compound; symmetry; system; method; remark; result
alpha-quartz silicon(IV) oxide; P3221; aluminum dopant on a silicon site paired with an aluminum dopant on a silicon site (Al_Si–Al_Si), lowest formation energy configuration for each q; DD-r2SCAN; not checked against measurements; "charge-state transition level (0/−) referenced to the VBM 2.40 eV; ∂(ε(0/-1) − E_VBM)/∂P -30 meV/GPa; linear pressure coefficient of E_CBM − ε(0/-1) 159 meV/GPa"
zirconium(IV) silicate; I41/amd; yttrium dopant on a zirconium site paired with a nitrogen dopant on an oxygen site (Y_Zr–N_O), lowest formation energy configuration for each q; DFT-r2SCAN; "the pair may not be bound; not checked against measurements"; "charge-state transition level (−/2−) referenced to the VBM 2.16 eV; ∂(ε(-1/-2) − E_VBM)/∂P 9 meV/GPa; linear pressure coefficient of E_CBM − ε(-1/-2) 18 meV/GPa"
ordered Mg0.75Cd0.25Te; P-43m; niobium dopant on a magnesium site (Nb_Mg), alloy with ordered site occupancies; DD-RSH-CAM; "spin-orbit coupling matters here, and is left out; less sure for a partly filled d or f shell"; "charge-state transition level (2+/+) referenced to the VBM 0.35 eV; charge-state transition level (2+/+) under the CBM 3.00 eV; charge-state transition level (+/0) referenced to the VBM 2.11 eV; charge-state transition level (+/0) under the CBM 1.25 eV"
sphalerite zinc monoselenide; -; phosphorus dopant on a selenium site (P_Se), lowest formation energy configuration for each q; DFT-HSE06; not checked against measurements; "charge-state transition level (+/0) referenced to the VBM 0.36 eV; ∂(ε(+1/0) − E_VBM)/∂P -126 meV/GPa; linear pressure coefficient of E_CBM − ε(+1/0) 199 meV/GPa"
rhombohedral Bi2Te3; R-3m; interstitial Si; DD-RSH-CAM; "a lower state may be missing; spin-orbit coupling matters here, and is left out; a charge may not be stable; this method missed its lab check"; "charge-state transition level (4+/2+) referenced to the VBM 0.20 eV; charge-state transition level (4+/2+) under the CBM 0.50 eV"
rhombohedral dibismuth triselenide; -; zinc dopant on a bismuth site (Zn_Bi); DD-RSH-CAM + a hydrogenic model with r2SCAN's band mass; "spin-orbit coupling matters here, and is left out; this method missed its lab check"; "charge-state transition level (0/−) referenced to the VBM 0.00 eV; charge-state transition level (0/−) under the CBM 0.75 eV"
4H-SiC; P63mc; Mg on Si's site next to a vacancy of Si, on the hexagonal site of Si and the quasi-cubic site of Si, net spin 2 μB at charge -2 and 3 μB at charge -3; DD-r2SCAN; "the same atoms are lower as another defect; the spin is unsure; may be a broken-symmetry spin state; the pair isn't bound at some charges"; "charge-state transition level (2−/3−) referenced to the VBM 2.33 eV; charge-state transition level (2−/3−) under the CBM 1.17 eV"
ζ-diniobium pentoxide; -; tungsten at an interstitial site (W_i); r2SCAN with HSE06 band edges; "a lower state may be missing; spin-orbit coupling matters here, and is left out; less sure for a partly filled d or f shell; the host's gap is unsure; the guest may have taken a host atom's site"; "charge-state transition level (4+/2+) referenced to the VBM 3.18 eV; charge-state transition level (4+/2+) under the CBM 0.88 eV"
CuAu-I ordered InGaAs2; P-4m2; Pd on Ga's site, net spin 0 μB at charge +1 and 1 μB at charge 0; DFT-r2SCAN; this method missed its lab check; "charge-state transition level (+/0) referenced to the VBM 0.04 eV; charge-state transition level (+/0) under the CBM 0.26 eV"
3R-moly disulfide; R3m; rhodium dopant on a molybdenum site (Rh_Mo); DD-RSH-CAM; less sure for a partly filled d or f shell; "charge-state transition level (+/0) referenced to the VBM 0.23 eV; charge-state transition level (+/0) under the CBM 1.09 eV; charge-state transition level (0/−) referenced to the VBM 0.62 eV; charge-state transition level (0/−) under the CBM 0.70 eV"
W_Se defect in a free-standing 2H-MoSe2 monolayer; -; -; rev-vdW-DF2; such values missed their lab check; "charge-state transition level (0/−) referenced to the VBM 1.18 eV; charge-state transition level (0/−) under the CBM 0.32 eV; CTL (0/-1) w.r.t. vacuum -4.36 eV"
an extra Ag atom in amorphous Si4O5N2; -; mean over cells' lowest sites; HSE06 on r2SCAN geometries; "not checked against measurements; a learned potential made the glass; charge or spin leaves the guest in some cells"; "charge-state transition level (+/0) referenced to the VBM 3.07 eV; charge-state transition level (0/−) referenced to the VBM 3.44 eV"
C-type dysprosium sesquioxide; -; fluorine at an interstitial site (F_i); DFT-HSE06; "a lower state may be missing; the host's gap may be too narrow; this method missed its lab check; 4f levels left out"; "charge-state transition level (+/−) referenced to the VBM 0.58 eV; charge-state transition level (+/−) under the CBM 4.88 eV"
Cu2O; Pn-3m; N on O's site, net spin 2 μB at charge +1 and 1 μB at charge 0; HISS; this method missed its lab check; "charge-state transition level (+/0) referenced to the VBM 0.06 eV; charge-state transition level (+/0) under the CBM 2.80 eV"
an extra Zn atom in amorphous Y2O3; -; mean over cells' lowest sites; HSE06 on r2SCAN geometries; "not checked against measurements; a learned potential made the glass"; charge-state transition level (2+/0) referenced to the VBM 3.64 eV
HfSiO4; I41/amd; Si on Hf's site next to Si on Hf's site, in its lowest form at each charge; DFT-r2SCAN; not checked against measurements; "charge-state transition level (0/2−) referenced to the VBM 3.27 eV; ∂(ε(0/-2) − E_VBM)/∂P 70 meV/GPa; linear pressure coefficient of E_CBM − ε(0/-2) -45 meV/GPa"
monoclinic zirconium(IV) oxide; P21/c; zinc dopant on a zirconium site (Zn_Zr), net magnetization 1 μB (q = -1), 0 μB (q = -2); DFT-r2SCAN; "one charge is never the lowest (negative U); this method missed its lab check"; "charge-state transition level (−/2−) referenced to the VBM 0.41 eV; charge-state transition level (−/2−) under the CBM 3.74 eV"
Ti interstitial in hydrogenated amorphous silicon nitride (a-SiN:H, 20 at.% H); -; mean over the most stable site of each cell; PBEsol on r2SCAN geometries; "not checked against measurements; the glass is a bond-switching model; this method may prefer other sites"; charge-state transition level (+/0) referenced to the VBM 1.99 eV
ordered Hf0.5Zr0.5O2; P-1; arsenic dopant on an oxygen site (As_O), ordered alloy, Wyckoff position 2i with 1 Hf, 2 Zr and 1 O neighbors at an average distance of 2.20 Å; DD-RSH-CAM; "an unsure finite-size correction; this method missed its lab check"; "charge-state transition level (7+/5+) referenced to the VBM 2.04 eV; charge-state transition level (7+/5+) under the CBM 4.49 eV"
ordered Mg0.125Zn0.875Se; F-43m; titanium dopant on a zinc site (Ti_Zn), ordered-alloy cell, site 4b, Se coordination number 4, mean interatomic distance to these Se atoms 2.47 Å; r2SCAN with HSE06 band edges; "less sure for a partly filled d or f shell; the host's gap may be too narrow; this method missed its lab check"; "charge-state transition level (2+/+) referenced to the VBM 0.71 eV; charge-state transition level (2+/+) under the CBM 1.79 eV; charge-state transition level (+/0) referenced to the VBM 1.53 eV; charge-state transition level (+/0) under the CBM 0.97 eV"
W vacancy in freestanding monolayer 2H-WSe2; -; -; DFT-HSE06; "a charge is only barely stable; such values missed their lab check"; "charge-state transition level (+/0) referenced to the VBM 0.13 eV; charge-state transition level (+/0) under the CBM 1.95 eV; CTL (+1/0) w.r.t. vacuum -5.35 eV"
dizinc stannate; P4122; hydrogen at an interstitial site (H_i); HSE06 + a hydrogenic model with r2SCAN's band mass; "a lower state may be missing; the host's gap may be too narrow"; "charge-state transition level (+/0) referenced to the VBM 3.28 eV; charge-state transition level (+/0) under the CBM 0.03 eV"
wurtzite CdSe; P63mc; interstitial Pd; DFT-HSE06; "a lower state may be missing; spin-orbit coupling matters here, and is left out; less sure for a partly filled d or f shell; this method missed its lab check"; "charge-state transition level (+/0) referenced to the VBM 0.56 eV; charge-state transition level (+/0) under the CBM 1.02 eV"
ordered In0.25Al0.75P; P-43m; cerium dopant on an indium site (Ce_In), alloy with ordered site occupancies; r2SCAN with HSE06 band edges; "less sure for a partly filled d or f shell; the host's gap may be too narrow; not checked against measurements"; "charge-state transition level (+/0) referenced to the VBM 0.60 eV; charge-state transition level (+/0) under the CBM 1.80 eV"
C on N's site beside a vacancy of N in free-standing monolayer h-BN; -; -; r2SCAN+rVV10+SOC; such values missed their lab check; "charge-state transition level (+/0) referenced to the VBM 0.12 eV; CTL (+1/0) w.r.t. vacuum -5.92 eV; charge-state transition level (0/−) referenced to the VBM 4.20 eV; CTL (0/-1) w.r.t. vacuum -1.85 eV"
wurtzite gallium mononitride; P63mc; manganese dopant on a gallium site paired with a fluorine dopant on a nitrogen site (Mn_Ga–F_N), lowest formation energy configuration for each q; DD-r2SCAN; not checked against measurements; "charge-state transition level (+/−) referenced to the VBM 3.27 eV; ∂(ε(+1/-1) − E_VBM)/∂P 0 meV/GPa; linear pressure coefficient of E_CBM − ε(+1/-1) 38 meV/GPa"
GaAl3P4; P-43m; interstitial Si, an ordered alloy; G0W0@r2SCAN + r2SCAN relaxation energies; "a lower state may be missing; the guest may have taken a host atom's site; an unsure finite-size correction; not converged with the cell's size; not checked against measurements"; charge-state transition level (4+/2+) referenced to the VBM 0.69 eV
m-hafnium(IV) oxide; -; oxygen monovacancy paired with a calcium dopant on a hafnium site (V_O–Ca_Hf), O site in a shell of 3 Hf, mean radius 2.08 Å, charge states +2 and +1 with net moments of 0 μB and 1 μB respectively, the +2 state being metastable; DD-r2SCAN; "may be a broken-symmetry spin state; one charge is never the lowest (negative U); the host itself traps this carrier about as well"; "charge-state transition level (2+/+) referenced to the VBM 0.74 eV; charge-state transition level (2+/+) under the CBM 5.84 eV"
an extra Mo atom in amorphous GeSe; -; mean over cells' lowest sites; DFT-r2SCAN; "not checked against measurements; a learned potential made the glass; inside a band"; charge-state transition level (3+/2+) referenced to the VBM -0.02 eV
ordered In0.5Al0.5P; P-4m2; carbon dopant on an indium site (C_In); G0W0@r2SCAN + r2SCAN relaxation energies; "not converged with the cell's size; not checked against measurements"; "charge-state transition level (+/0) referenced to the VBM 1.43 eV; charge-state transition level (0/−) referenced to the VBM 1.65 eV"
Aurivillius-phase SrBi2Ta2O9; Cmc21; Ga on Sr's site; r2SCAN with HSE06 band edges; "the host's gap is unsure; this method missed its lab check"; "charge-state transition level (+/−) referenced to the VBM 3.07 eV; charge-state transition level (+/−) under the CBM 0.69 eV"
ScAl7N8; Cm; Nb on Sc's site, an ordered alloy; r2SCAN with HSE06 band edges; "less sure for a partly filled d or f shell; the host's gap may be too narrow"; "charge-state transition level (2+/+) referenced to the VBM 3.18 eV; charge-state transition level (2+/+) under the CBM 2.17 eV; charge-state transition level (+/0) referenced to the VBM 3.89 eV; charge-state transition level (+/0) under the CBM 1.46 eV; charge-state transition level (0/−) referenced to the VBM 5.16 eV; charge-state transition level (0/−) under the CBM 0.19 eV"